Relaxed structures from a DFT study of a Si dangling bond (backed by two Si and one Ge, a centre of the Pb family) near the interface of SiO2 on Si0.75Ge0.25(001) strained to Si

They can include metastable forms and reference structures, such as a clean host or a free molecule. Learned potentials proposed many of the starting structures, and made any amorphous part.

A reaction's end (Ge20H7O69SSi113, net moment 1 μB), relaxed in r2SCAN:
210
Lattice="10.8886 0 0 0 10.8886 0 0.5327 0.1803 30.2467" pbc="T T T"
O 8.337 2.706 0.247
O 2.824 8.193 0.152
Si 4.4 4.114 0.634
Si 1.663 7.1 0.594
Si 3.944 9.315 0.628
Si 1.287 1.274 0.706
Si 9.149 9.1 0.744
Si 7.256 1.564 0.757
Si 9.451 3.777 0.833
Si 7.461 7.375 0.759
Si 2.817 5.414 1.848
Si 5.59 8.2 1.94
Si 2.834 0.036 1.967
Si 5.688 2.768 2.045
Si 8.331 5.521 1.965
Si 0.104 8.202 1.964
Si 8.299 10.848 2.089
Si 0.059 2.607 2.173
Si 4.226 1.399 3.32
Si 1.512 4.067 3.318
Si 4.214 6.772 3.257
Si 1.481 9.55 3.342
Si 7.009 4.146 3.393
Si 9.712 6.801 3.372
Si 6.864 9.547 3.403
Si 9.625 1.274 3.513
Si 2.889 2.756 4.706
Ge 5.546 5.443 4.74
Si 2.883 8.169 4.652
Si 8.31 8.183 4.705
Si 8.324 2.752 4.775
Ge 0.152 5.407 4.757
Ge 0.136 10.818 4.838
Ge 5.523 10.907 4.782
Ge 1.535 1.391 6.147
Ge 1.551 6.827 6.127
Ge 6.961 6.834 6.141
Si 4.173 9.496 6.136
Ge 6.946 1.403 6.171
Si 4.205 4.072 6.153
Si 9.677 4.054 6.175
Si 9.625 9.471 6.187
Si 5.564 2.75 7.545
Si 2.885 5.439 7.539
Si 8.321 5.424 7.517
Si 0.132 8.147 7.528
Si 5.561 8.188 7.524
Si 2.867 10.871 7.526
Si 8.309 10.879 7.542
Si 0.144 2.722 7.554
Si 4.202 1.38 8.874
Si 9.659 1.362 8.91
Si 1.53 4.063 8.896
Si 6.969 4.074 8.893
Si 4.225 6.82 8.906
Si 9.669 6.784 8.88
Si 1.506 9.504 8.876
Si 6.933 9.529 8.893
Si 8.312 8.155 10.219
Si 2.901 2.739 10.279
Si 8.319 2.737 10.287
Ge 5.592 5.424 10.285
Ge 11.022 5.399 10.275
Si 2.872 8.19 10.271
Ge 5.542 10.904 10.269
Ge 11.031 10.855 10.277
Si 9.639 9.466 11.62
Ge 1.556 1.358 11.683
Ge 6.91 1.41 11.701
Si 4.239 4.069 11.707
Si 9.674 4.052 11.703
Ge 1.54 6.784 11.677
Ge 6.991 6.816 11.692
Si 4.184 9.557 11.681
Si 11.062 2.709 13.047
Si 10.964 8.102 13.003
Si 5.572 8.222 12.991
Si 8.279 10.824 12.951
Si 2.939 5.442 13.09
Si 8.349 5.417 13.093
Si 2.879 10.885 13.143
Si 5.552 2.767 13.171
Si 9.628 1.284 14.255
Si 1.43 9.428 14.333
Si 1.589 4.033 14.407
Si 4.278 6.919 14.412
Si 6.965 9.487 14.37
Si 6.981 4.133 14.508
Si 9.681 6.782 14.48
Si 4.213 1.383 14.578
Si 10.906 10.747 15.601
Si 8.385 2.649 15.695
Ge 11.115 5.394 15.793
Si 2.796 8.18 15.758
Si 8.313 8.19 15.785
Ge 5.72 10.898 15.821
Ge 5.774 5.742 15.854
Si 3.036 2.939 15.964
O 1.059 0.878 16.35
Si 10.076 3.634 16.966
H 3.587 0.186 17.085
Si 4.211 4.587 17.081
Si 1.802 6.545 17.137
Si 9.433 9.733 17.091
Si 7.34 1.152 17.164
Si 3.706 9.615 17.357
Si 0.787 2.022 17.466
O 2.308 2.62 17.467
Ge 6.968 7.182 17.487
O 3.029 5.585 17.648
O 8.405 10.895 17.665
O 5.014 3.955 18.346
H 9.634 4.019 18.318
O 9.983 8.917 18.399
O 6.806 1.997 18.453
O 1.074 7.114 18.478
Si 5.426 8.638 18.586
O 11.131 1.284 18.8
Si 6.314 3.394 19.113
S 2.423 9.695 19.133
O 7.535 4.466 19.152
O 9.576 6.392 19.217
Si 10.616 7.647 19.189
H 2.681 10.998 19.318
Si 7.995 6.02 19.388
O 5.99 9.926 19.458
O 4.876 7.562 19.722
Si 10.822 1.314 20.383
O 5.82 3.115 20.61
O 9.229 1.257 20.727
O 10.974 8.161 20.683
O 0.596 2.672 20.922
Si 5.602 10.46 20.948
O 4.58 0.823 20.988
O 7.726 6.326 20.972
O 0.573 10.859 21.037
O 3.207 3.004 21.214
Si 4.578 7.702 21.317
Si 4.665 2.374 21.456
O 1.562 5.014 21.626
O 3.053 7.271 21.637
Si 10.831 9.477 21.616
O 6.953 11.001 21.631
Si 8.523 0.306 21.85
Si 1.74 3.396 21.793
O 4.923 9.229 21.756
O 9.239 9.74 21.816
O 5.511 6.715 22.192
Si 6.994 6.125 22.408
Si 2.337 6.121 22.517
O 6.949 4.564 22.863
O 5.149 2.555 22.993
O 0.672 9.219 23.023
O 8.745 0.977 23.296
O 1.503 2.87 23.298
O 3.465 5.283 23.327
O 1.372 6.773 23.627
O 7.699 6.965 23.603
Si 6.165 3.512 23.825
H 1.962 3.281 24.039
Si 0.642 8.098 24.18
O 10.021 7.706 24.518
Si 8.07 1.222 24.735
O 7.168 2.564 24.664
O 5.31 4.375 24.896
Si 3.895 5.143 24.869
Si 8.567 7.212 24.945
O 7.173 10.809 25.144
O 2.717 4.229 25.523
O 1.35 8.665 25.499
O 4.022 6.591 25.558
O 9.287 1.461 25.772
O 8.689 5.809 25.762
O 7.945 8.372 25.901
O 5.426 8.839 25.948
Si 6.872 9.564 26.147
H 2.831 10.628 26.097
O 0.739 2.705 26.393
Si 4.526 7.676 26.65
Si 2.138 9.466 26.66
Si 2.02 3.587 26.834
Si 10.139 2.251 26.886
O 9.344 3.624 27.244
Si 8.954 5.202 27.239
O 3.232 8.419 27.284
O 3.112 2.644 27.557
O 6.919 10.195 27.646
O 5.288 4.168 27.653
O 1.622 4.807 27.806
O 5.386 6.849 27.76
O 1.085 9.981 27.779
O 10.172 6.048 27.928
O 5.36 1.46 27.97
O 10.34 1.205 28.115
O 7.594 5.382 28.085
Si 4.56 2.837 28.244
Si 6.008 5.465 28.335
Si 6.15 0.247 28.716
Si 0.575 5.551 28.782
Si 11.014 10.78 28.804
O 9.909 9.752 29.41
O 1.378 6.752 29.507
O 5.104 10.207 29.536
H 7.71 7.326 29.57
O 7.222 0.95 29.693
O 4.408 3.131 29.833
O 10.92 4.47 29.846
O 5.744 5.385 29.94
H 2.343 2.392 29.956
O 0.95 0.344 30.115

A reaction's end (Ge20H7O69SSi113, net moment 1 μB), relaxed in r2SCAN:
210
Lattice="10.8886 0 0 0 10.8886 0 0.5327 0.1803 30.2467" pbc="T T T"
O 2.831 8.197 0.145
O 8.345 2.709 0.241
Si 4.407 4.115 0.633
Si 1.672 7.104 0.591
Si 3.95 9.32 0.625
Si 1.295 1.278 0.702
Si 9.156 9.101 0.743
Si 7.264 1.567 0.753
Si 9.459 3.78 0.83
Si 7.468 7.378 0.755
Si 2.825 5.417 1.843
Si 5.598 8.205 1.935
Si 2.842 0.04 1.963
Si 5.696 2.771 2.042
Si 8.339 5.524 1.96
Si 0.112 8.205 1.961
Si 8.308 10.852 2.085
Si 0.068 2.611 2.169
Si 4.234 1.404 3.315
Si 1.519 4.072 3.314
Si 4.223 6.776 3.251
Si 1.489 9.554 3.337
Si 7.017 4.15 3.387
Si 9.72 6.806 3.368
Si 6.872 9.552 3.398
Si 9.634 1.278 3.508
Si 2.892 8.173 4.645
Si 2.898 2.762 4.702
Ge 5.555 5.448 4.735
Si 8.319 8.189 4.7
Si 8.332 2.757 4.768
Ge 0.161 5.413 4.753
Ge 0.145 10.823 4.834
Ge 5.531 10.913 4.777
Ge 1.545 1.396 6.143
Si 4.214 4.079 6.148
Ge 1.56 6.835 6.121
Ge 6.97 6.84 6.136
Si 4.182 9.5 6.127
Ge 6.954 1.41 6.166
Si 9.685 4.059 6.168
Si 9.633 9.477 6.182
Si 0.152 2.729 7.547
Si 5.574 2.758 7.54
Si 2.894 5.448 7.532
Si 8.33 5.43 7.511
Si 0.141 8.155 7.522
Si 5.571 8.196 7.517
Si 2.877 10.873 7.517
Si 8.318 10.887 7.537
Si 4.214 1.379 8.862
Si 9.666 1.371 8.905
Si 1.539 4.07 8.887
Si 6.978 4.083 8.889
Si 4.233 6.832 8.898
Si 9.679 6.79 8.873
Si 1.514 9.514 8.869
Si 6.944 9.535 8.887
Si 8.326 8.164 10.211
Si 2.91 2.737 10.259
Si 8.327 2.745 10.283
Ge 5.603 5.44 10.277
Ge 11.031 5.406 10.268
Si 2.88 8.201 10.264
Ge 5.555 10.911 10.265
Ge 11.039 10.866 10.271
Si 9.65 9.477 11.615
Ge 1.563 1.373 11.676
Ge 6.926 1.413 11.7
Si 4.25 4.065 11.676
Si 9.682 4.062 11.698
Ge 1.548 6.791 11.669
Ge 7.002 6.833 11.686
Si 4.19 9.569 11.675
Si 11.069 2.722 13.046
Si 10.981 8.118 12.998
Si 5.581 8.237 12.987
Si 8.289 10.821 12.956
Si 2.949 5.426 13.058
Si 8.359 5.432 13.086
Si 2.887 10.906 13.135
Si 5.558 2.781 13.151
Si 9.646 1.287 14.253
Si 1.457 9.437 14.33
Si 1.589 4.058 14.407
Si 4.29 6.888 14.368
Si 6.939 9.529 14.379
Si 6.993 4.137 14.491
Si 9.681 6.808 14.471
Si 4.21 1.423 14.56
Si 10.92 10.742 15.605
Si 8.393 2.655 15.684
Si 2.852 8.166 15.716
Ge 11.126 5.437 15.796
Ge 5.784 5.737 15.84
Si 8.289 8.203 15.772
Ge 5.646 10.917 15.844
Si 3.036 2.962 15.962
O 1.067 0.849 16.398
Si 10.085 3.654 16.942
Si 7.321 1.162 17.13
Si 4.215 4.607 17.081
Si 1.834 6.589 17.135
Si 4.058 9.613 17.052
Si 9.411 9.737 17.072
Si 0.788 2.039 17.463
O 2.312 2.626 17.465
Ge 6.998 7.149 17.492
O 8.386 10.902 17.641
O 3.037 5.607 17.664
O 5.031 3.99 18.349
H 9.649 4.024 18.301
O 6.795 1.996 18.438
O 9.957 8.925 18.394
O 1.107 7.204 18.469
Si 5.425 8.576 18.577
O 11.128 1.331 18.817
S 2.33 9.886 18.955
Si 6.319 3.39 19.106
O 7.561 4.44 19.182
O 9.617 6.386 19.239
Si 10.617 7.668 19.177
Si 8.03 5.995 19.387
O 5.982 9.871 19.465
H 2.919 10.961 19.51
O 4.815 7.551 19.731
H 2.494 9.133 20.067
Si 10.801 1.348 20.393
O 5.805 3.094 20.597
O 9.206 1.273 20.723
O 11.005 8.209 20.66
Si 5.607 10.442 20.937
O 4.564 0.797 20.961
O 0.562 2.703 20.951
O 7.745 6.318 20.97
O 0.551 10.896 21.063
O 3.188 2.974 21.213
Si 4.593 7.683 21.334
Si 4.653 2.354 21.442
O 1.578 5.026 21.619
Si 10.811 9.502 21.618
O 6.938 11.01 21.631
O 3.054 7.294 21.66
Si 8.509 0.315 21.843
Si 1.734 3.406 21.802
O 4.91 9.222 21.756
O 9.216 9.743 21.796
O 5.528 6.699 22.195
Si 7.014 6.104 22.404
Si 2.334 6.129 22.526
O 6.952 4.541 22.849
O 5.144 2.534 22.977
O 0.654 9.228 23.021
O 8.746 0.97 23.292
O 1.501 2.896 23.311
O 3.465 5.294 23.33
O 1.359 6.781 23.624
O 7.713 6.944 23.601
Si 6.161 3.492 23.81
H 1.97 3.299 24.051
Si 0.635 8.11 24.182
O 10.018 7.718 24.529
Si 8.073 1.213 24.734
O 7.161 2.547 24.654
O 5.309 4.36 24.879
Si 3.901 5.139 24.87
Si 8.569 7.203 24.95
O 7.182 10.796 25.14
O 2.72 4.228 25.52
O 1.36 8.681 25.488
O 4.036 6.585 25.559
O 9.291 1.463 25.765
O 8.701 5.8 25.76
O 7.934 8.356 25.903
O 5.421 8.843 25.949
Si 6.872 9.558 26.15
H 2.849 10.628 26.106
O 0.744 2.705 26.393
Si 4.53 7.674 26.653
Si 2.145 9.468 26.661
Si 2.025 3.586 26.834
Si 10.143 2.249 26.885
O 9.347 3.62 27.244
Si 8.962 5.198 27.241
O 3.23 8.409 27.281
O 3.121 2.643 27.551
O 5.292 4.174 27.646
O 6.925 10.195 27.644
O 1.63 4.809 27.802
O 5.395 6.853 27.761
O 1.089 9.981 27.776
O 10.181 6.047 27.924
O 5.371 1.464 27.963
O 10.342 1.2 28.109
O 7.6 5.383 28.081
Si 4.569 2.84 28.24
Si 6.015 5.467 28.334
Si 6.157 0.251 28.714
Si 0.584 5.552 28.782
Si 11.019 10.78 28.803
O 9.916 9.75 29.406
O 1.386 6.754 29.503
O 5.107 10.212 29.529
H 7.719 7.331 29.565
O 7.23 0.954 29.688
O 4.415 3.134 29.827
O 10.929 4.468 29.841
H 2.349 2.393 29.949
O 5.753 5.386 29.937
O 0.955 0.347 30.111

A reaction's end (Ge20H7O69SSi113, net moment 1 μB), relaxed in r2SCAN:
210
Lattice="10.8886 0 0 0 10.8886 0 0.5327 0.1803 30.2467" pbc="T T T"
O 2.823 8.204 0.148
O 8.332 2.721 0.236
Si 4.412 4.117 0.624
Si 1.668 7.106 0.588
Si 3.94 9.327 0.63
Si 1.293 1.278 0.698
Si 7.461 7.384 0.743
Si 9.151 9.111 0.732
Si 7.255 1.577 0.752
Si 9.454 3.784 0.824
Si 2.823 5.42 1.833
Si 5.591 8.208 1.929
Si 2.833 0.047 1.969
Si 5.689 2.777 2.045
Si 8.331 5.532 1.951
Si 0.103 8.21 1.953
Si 8.298 10.857 2.079
Si 0.054 2.607 2.163
Si 4.213 6.781 3.245
Si 4.221 1.413 3.318
Si 1.507 4.075 3.299
Si 1.474 9.56 3.335
Si 7.008 4.16 3.383
Si 9.707 6.814 3.362
Si 6.86 9.557 3.392
Si 9.618 1.282 3.505
Si 2.879 8.177 4.638
Si 2.879 2.772 4.697
Ge 0.148 5.416 4.741
Ge 5.542 5.455 4.731
Si 8.305 8.195 4.696
Ge 5.517 0.028 4.774
Si 8.317 2.763 4.763
Ge 0.128 10.829 4.831
Ge 1.521 1.409 6.137
Si 4.194 4.09 6.142
Ge 1.544 6.839 6.111
Ge 6.952 6.849 6.131
Si 4.162 9.506 6.123
Ge 6.937 1.417 6.158
Si 9.669 4.068 6.159
Si 9.615 9.485 6.179
Si 11.014 2.739 7.546
Si 5.549 2.761 7.527
Si 8.312 5.435 7.502
Si 2.876 5.46 7.53
Si 5.553 8.205 7.514
Si 11.014 8.159 7.512
Si 2.85 10.883 7.507
Si 8.296 10.895 7.533
Si 4.192 1.381 8.851
Si 9.634 1.382 8.906
Si 1.516 4.082 8.88
Si 6.949 4.088 8.871
Si 4.213 6.848 8.9
Si 9.661 6.798 8.86
Si 1.485 9.527 8.863
Si 6.923 9.544 8.886
Si 2.885 2.739 10.242
Si 8.31 8.168 10.202
Si 8.276 2.748 10.279
Ge 5.587 5.446 10.266
Ge 11.012 5.422 10.262
Si 2.865 8.234 10.262
Ge 5.525 10.916 10.264
Ge 11 10.867 10.268
Si 9.606 9.487 11.626
Ge 1.54 1.369 11.652
Ge 6.867 1.422 11.717
Si 4.225 4.069 11.65
Si 9.637 4.078 11.665
Ge 1.519 6.835 11.651
Ge 6.987 6.84 11.675
Si 4.172 9.592 11.702
Si 11.019 2.713 12.984
Si 2.931 5.445 13.007
Si 5.571 8.232 12.99
Si 10.963 8.15 13.008
Si 8.219 10.815 12.971
Si 8.345 5.445 13.082
Si 5.488 2.791 13.172
Si 2.853 10.937 13.16
Si 9.618 1.275 14.213
Si 1.528 4.088 14.253
Si 4.293 6.856 14.348
Si 1.445 9.458 14.36
Si 6.904 9.503 14.432
Si 6.967 4.132 14.46
Si 9.687 6.817 14.467
Si 4.113 1.481 14.627
Si 8.366 2.648 15.625
Si 10.926 10.812 15.612
Si 2.855 8.132 15.682
Ge 11.159 5.408 15.757
Ge 5.775 5.7 15.837
Si 8.323 8.208 15.821
Ge 5.589 10.925 15.884
O 1.012 1.073 16.266
Si 3.503 2.514 16.773
Si 9.999 3.712 16.889
Si 7.311 1.196 17.126
Si 1.866 6.553 17.103
Si 4.084 9.491 17.099
Si 9.439 9.791 17.109
Si 4.329 4.612 17.271
Si 0.663 2.114 17.463
Ge 7.06 7.068 17.518
H 4.286 1.569 17.624
O 8.358 10.924 17.645
O 2.132 2.753 17.683
O 3.065 5.589 17.664
H 9.506 4.181 18.184
O 6.826 2.131 18.377
O 1.138 7.235 18.396
O 10.006 8.979 18.424
S 2.771 10.457 18.52
O 5.258 4.348 18.595
Si 5.492 8.494 18.611
O 10.937 1.278 18.715
H 2.287 9.274 18.947
Si 6.454 3.461 19.224
Si 10.69 7.706 19.171
O 9.687 6.435 19.284
O 7.756 4.414 19.412
Si 8.122 6.004 19.472
O 6.017 9.812 19.472
O 4.812 7.499 19.735
Si 10.842 1.301 20.325
O 11.152 8.211 20.636
O 5.927 2.994 20.655
O 9.28 1.248 20.787
O 0.682 2.648 20.802
O 0.671 10.856 20.928
O 7.791 6.421 21.022
Si 5.652 10.377 20.959
O 4.649 0.749 21.062
O 3.292 2.973 21.18
Si 4.581 7.638 21.338
Si 4.726 2.309 21.479
O 1.608 4.973 21.58
Si 10.957 9.503 21.589
O 7.03 10.878 21.62
Si 1.805 3.353 21.718
O 3.046 7.26 21.666
O 4.952 9.157 21.77
O 9.366 9.726 21.821
Si 8.583 0.256 21.873
O 5.51 6.628 22.182
Si 7.021 6.125 22.427
Si 2.321 6.088 22.51
O 7.009 4.555 22.856
O 5.172 2.552 23.021
O 0.795 9.237 23.001
O 1.536 2.807 23.214
O 8.751 0.923 23.326
O 3.445 5.269 23.338
O 1.306 6.732 23.583
O 7.655 6.984 23.645
Si 6.201 3.519 23.823
H 1.996 3.197 23.965
Si 0.651 8.099 24.14
O 9.996 7.797 24.429
O 7.201 2.573 24.669
Si 8.075 1.213 24.753
O 5.348 4.41 24.876
Si 3.91 5.137 24.868
Si 8.584 7.252 24.94
O 7.156 10.819 25.171
O 2.755 4.2 25.525
O 1.348 8.603 25.491
O 4.015 6.589 25.555
O 8.77 5.848 25.744
O 9.291 1.45 25.791
O 7.968 8.39 25.924
O 5.437 8.829 25.949
H 2.801 10.604 26.034
Si 6.874 9.564 26.165
O 0.749 2.701 26.371
Si 4.522 7.674 26.647
Si 2.124 9.449 26.631
Si 2.026 3.581 26.826
Si 10.151 2.26 26.884
O 9.365 3.643 27.226
Si 8.975 5.221 27.223
O 3.232 8.429 27.274
O 3.101 2.636 27.575
O 5.279 4.167 27.639
O 1.07 9.982 27.74
O 6.915 10.186 27.666
O 1.612 4.81 27.781
O 5.371 6.847 27.762
O 5.362 1.462 27.955
O 7.588 5.392 28.027
O 10.171 6.063 27.951
O 10.36 1.229 28.124
Si 4.559 2.835 28.24
Si 6.009 5.462 28.316
Si 6.145 0.256 28.717
Si 0.583 5.552 28.779
Si 11.027 10.788 28.788
O 9.918 9.77 29.401
O 1.395 6.75 29.498
O 5.091 10.229 29.54
H 7.709 7.332 29.555
O 7.216 0.967 29.689
O 4.421 3.128 29.829
O 10.938 4.467 29.844
O 5.771 5.373 29.924
H 2.348 2.414 29.965
O 0.991 0.334 30.088

A reaction's end (Ge20H7O69SSi113, net moment 1 μB), relaxed in r2SCAN:
210
Lattice="10.8886 0 0 0 10.8886 0 0.5327 0.1803 30.2467" pbc="T T T"
O 2.831 8.197 0.143
O 8.345 2.711 0.239
Si 4.408 4.117 0.631
Si 1.671 7.105 0.588
Si 3.951 9.321 0.622
Si 1.294 1.28 0.701
Si 9.157 9.103 0.74
Si 7.264 1.569 0.75
Si 9.459 3.781 0.828
Si 7.468 7.379 0.753
Si 2.825 5.418 1.841
Si 5.598 8.206 1.933
Si 2.842 0.041 1.961
Si 5.697 2.772 2.04
Si 8.339 5.526 1.958
Si 0.113 8.206 1.958
Si 8.308 10.853 2.083
Si 0.068 2.614 2.168
Si 4.223 6.777 3.249
Si 4.234 1.405 3.313
Si 1.52 4.074 3.312
Si 1.489 9.555 3.335
Si 7.018 4.151 3.385
Si 9.72 6.807 3.366
Si 6.873 9.553 3.397
Si 9.634 1.279 3.506
Si 2.893 8.174 4.643
Si 2.899 2.763 4.7
Ge 5.555 5.449 4.733
Si 8.319 8.19 4.699
Si 8.333 2.758 4.767
Ge 0.161 5.414 4.751
Ge 0.146 10.824 4.831
Ge 5.532 10.914 4.775
Ge 1.545 1.397 6.14
Si 4.215 4.08 6.146
Ge 1.56 6.836 6.12
Ge 6.97 6.84 6.134
Si 4.183 9.501 6.125
Ge 6.955 1.411 6.164
Si 9.686 4.06 6.167
Si 9.633 9.478 6.179
Si 0.152 2.729 7.545
Si 5.574 2.759 7.539
Si 2.894 5.449 7.531
Si 8.33 5.431 7.51
Si 0.141 8.156 7.52
Si 5.572 8.196 7.515
Si 2.877 10.873 7.515
Si 8.318 10.888 7.535
Si 4.215 1.379 8.859
Si 9.667 1.371 8.903
Si 1.54 4.071 8.884
Si 6.978 4.084 8.889
Si 4.234 6.832 8.897
Si 9.679 6.791 8.871
Si 1.514 9.515 8.869
Si 6.944 9.536 8.885
Si 8.326 8.165 10.21
Si 2.911 2.738 10.257
Si 8.328 2.745 10.282
Ge 5.603 5.441 10.277
Ge 11.032 5.407 10.264
Si 2.881 8.201 10.264
Ge 5.555 10.911 10.262
Ge 11.039 10.866 10.271
Si 9.649 9.477 11.616
Ge 1.564 1.375 11.674
Ge 6.926 1.413 11.697
Si 4.25 4.065 11.675
Si 9.682 4.065 11.694
Ge 1.549 6.79 11.667
Ge 7.002 6.835 11.687
Si 4.192 9.57 11.674
Si 11.071 2.728 13.042
Si 10.98 8.116 12.996
Si 5.582 8.24 12.989
Si 8.288 10.821 12.956
Si 5.559 2.782 13.149
Si 2.949 5.426 13.057
Si 8.36 5.432 13.085
Si 2.888 10.907 13.132
Si 9.644 1.297 14.245
Si 1.457 9.437 14.325
Si 1.589 4.06 14.409
Si 4.288 6.89 14.366
Si 6.939 9.532 14.384
Si 6.993 4.138 14.491
Si 9.684 6.805 14.473
Si 4.21 1.424 14.558
Si 10.913 10.746 15.588
Si 8.39 2.655 15.687
Si 2.851 8.17 15.716
Ge 11.129 5.436 15.805
Ge 5.783 5.739 15.836
Si 8.288 8.196 15.774
Ge 5.64 10.919 15.848
Si 3.037 2.962 15.961
O 1.062 0.832 16.409
Si 10.084 3.65 16.949
Si 4.056 9.617 17.048
Si 7.318 1.161 17.134
Si 4.218 4.606 17.08
Si 1.841 6.592 17.139
Si 9.411 9.738 17.058
Si 0.787 2.031 17.464
O 2.311 2.618 17.463
Ge 6.997 7.147 17.492
O 8.386 10.898 17.638
O 3.04 5.605 17.665
O 5.039 3.985 18.341
H 9.655 4.013 18.311
O 6.804 1.996 18.444
O 10.015 8.957 18.38
O 1.123 7.22 18.471
Si 5.425 8.575 18.569
H 1.397 10.088 18.553
O 11.147 1.3 18.822
Si 6.325 3.393 19.108
O 7.567 4.444 19.181
O 9.617 6.406 19.22
Si 10.631 7.677 19.177
S 2.521 9.876 19.252
H 2.791 0.297 19.361
Si 8.033 6.001 19.386
O 5.968 9.878 19.458
O 4.813 7.551 19.72
Si 10.793 1.356 20.398
O 5.805 3.106 20.597
O 9.197 1.277 20.717
O 11.001 8.218 20.659
O 0.556 2.717 20.934
Si 5.609 10.44 20.94
O 4.581 0.804 20.967
O 7.758 6.321 20.969
O 0.54 10.914 21.082
O 3.186 2.969 21.205
Si 4.579 7.686 21.323
Si 4.655 2.36 21.443
O 1.576 5.024 21.621
Si 10.826 9.506 21.626
O 6.946 10.992 21.631
O 3.051 7.284 21.661
Si 8.514 0.312 21.844
Si 1.733 3.405 21.794
O 4.91 9.22 21.751
O 9.229 9.745 21.808
O 5.527 6.7 22.174
Si 7.011 6.111 22.397
Si 2.336 6.125 22.528
O 6.954 4.548 22.846
O 5.141 2.547 22.979
O 0.669 9.226 23.027
O 8.746 0.979 23.289
O 1.498 2.884 23.3
O 3.466 5.286 23.33
O 1.361 6.773 23.63
O 7.703 6.952 23.598
Si 6.163 3.502 23.81
H 1.968 3.282 24.041
Si 0.637 8.103 24.183
O 10.015 7.716 24.515
Si 8.072 1.219 24.731
O 7.161 2.554 24.652
O 5.316 4.371 24.882
Si 3.902 5.139 24.87
Si 8.566 7.207 24.943
O 7.18 10.802 25.137
O 2.724 4.222 25.519
O 1.349 8.666 25.499
O 4.03 6.587 25.559
O 9.29 1.466 25.763
O 8.697 5.805 25.757
O 7.938 8.363 25.899
O 5.423 8.843 25.944
Si 6.872 9.562 26.145
H 2.839 10.624 26.09
O 0.744 2.704 26.39
Si 4.53 7.676 26.65
Si 2.142 9.466 26.659
Si 2.024 3.585 26.833
Si 10.143 2.252 26.882
O 9.348 3.624 27.239
Si 8.961 5.202 27.237
O 3.233 8.416 27.281
O 3.117 2.643 27.555
O 5.289 4.175 27.645
O 6.923 10.197 27.64
O 1.627 4.81 27.798
O 5.394 6.854 27.757
O 1.092 9.986 27.776
O 10.178 6.05 27.922
O 5.37 1.466 27.961
O 10.341 1.203 28.107
O 7.598 5.382 28.078
Si 4.567 2.84 28.24
Si 6.013 5.468 28.331
Si 6.157 0.252 28.711
Si 0.582 5.554 28.777
Si 11.018 10.783 28.801
O 9.916 9.752 29.404
O 1.387 6.755 29.5
O 5.108 10.214 29.528
H 7.719 7.331 29.564
O 7.231 0.955 29.685
O 4.417 3.134 29.828
O 10.928 4.471 29.838
H 2.349 2.395 29.948
O 5.752 5.388 29.935
O 0.953 0.351 30.111
